Simulation summary

Task: estimate the DFT-PBEsol result for Ce2CuAuO2S2 (P21/m).
Answer: largest atomic spin magnetic moment 0.520 Bohr magnetons